Calculated properties

With DFT (r2SCAN), we obtain for RhCoFe6 (P4/mmm) a mean Bader charge (Fe) of 0.19 e, a mean Bader charge (Co) of -0.25 e and a mean Bader charge (Rh) of -0.88 e. With DFT (r2SCAN), we obtain for NiCoTi4 (F-43m) a mean Bader charge (Ti) of 0.99 e, a mean Bader charge (Co) of -2.18 e and a mean Bader charge (Ni) of -1.73 e. With r²SCAN+rVV10, we obtain for Rb(H2S)(SH) (P-1) a mean Bader charge (Rb) of 0.84 e, a mean Bader charge (H) of 0.04 e and a mean Bader charge (S) of -0.48 e. Calculations on SnAuNi (Pnma) with DFT (r2SCAN) yield a mean Bader charge (Ni) of -0.08 e, a mean Bader charge (Au) of -0.61 e and a mean Bader charge (Sn) of 0.69 e. Calculations on C2H6Ag2N12 (C2/c) with r²SCAN+rVV10 yield a mean Bader charge (Ag) of 0.67 e, a mean Bader charge (C) of 1.49 e, a mean Bader charge (N) of -0.57 e and a mean Bader charge (H) of 0.42 e. Calculations on Co3Fe2Mn (P4/mmm) with DFT (r2SCAN) yield a mean Bader charge (Mn) of 0.46 e, a mean Bader charge (Fe) of 0.27 e and a mean Bader charge (Co) of -0.33 e. With DFT (r2SCAN), we obtain for Sr3Ni4Sb4 (I-43m) a mean Bader charge (Sr) of 1.35 e, a mean Bader charge (Ni) of -0.24 e and a mean Bader charge (Sb) of -0.77 e. With r²SCAN+U, we obtain for KNiFe(PO4)2 (P21/c) a mean Bader charge (K) of 0.90 e, a mean Bader charge (Ni) of 1.41 e, a mean Bader charge (Fe) of 2.00 e, a mean Bader charge (P) of 3.88 e and a mean Bader charge (O) of -1.51 e.